V6Ga2C in I4/mmm, -1.5% biaxial strain in the (100) plane by r2SCAN (remark: doubtful: the cells may differ in a second way, such as a distortion that only some of them made, so their differences needn't come from the stated change) -> DOS within ~0.2 eV of EF 0.638 states/eV per atom, E(ε) − E(0) -1.860 meV per atom, average in-plane stress (tensile positive) -0.782 GPa
Mg4TaAg5 in P4/mmm by TM (remark: doubtful: it relaxed to a cell whose proportions differ from the given one's by over 8%) -> DOS within ~0.2 eV of EF 0.392 states/eV per atom
V3Cr2C2N3 in R3m by rSCAN (remark: doubtful: the average over energy may be far from the value at the Fermi level itself, and can even change the other way) -> DOS within ~0.2 eV of EF 0.586 states/eV per atom
Al2SiSe in R-3m by TM -> DOS within ~0.2 eV of EF 0.299 states/eV per atom, Fermi velocity averaged over the Fermi surface 9.105 10⁵ m/s
Ta2Ru4NiPt in P4/mmm, lattice fixed to that of Ta2Ru4CoNi by r2SCAN -> DOS within ~0.2 eV of EF 0.729 states/eV per atom
YCoGa5 in P4/mmm by HISS -> DOS within ~0.2 eV of EF 0.218 states/eV per atom
LaCuZnGe2 in I-4m2 by r2SCAN -> DOS within ~0.2 eV of EF 0.363 states/eV per atom
Al2B2N3P in R3m by r²SCAN+rVV10 -> DOS within ~0.2 eV of EF 0.061 states/eV per atom
TiCu2Pt in P4/mmm, lattice fixed to that of TiRu2Pt by r²SCAN-L -> DOS within ~0.2 eV of EF 1.014 states/eV per atom, Fermi velocity averaged over the Fermi surface 2.876 10⁵ m/s, spin polarisation near the Fermi level 21.99 %, max. atomic spin moment ms 0.677 μ_B
CaRh3Si2 in P6/mmm by r2SCAN -> DOS within ~0.2 eV of EF 0.277 states/eV per atom
SnTaMoS6 in P3m1 by MS-B86bl -> DOS within ~0.2 eV of EF 0.333 states/eV per atom
rock salt zinc telluride in Fm-3m by HSE06 -> DOS within ~0.2 eV of EF 0.358 states/eV per atom, Fermi velocity averaged over the Fermi surface 6.825 10⁵ m/s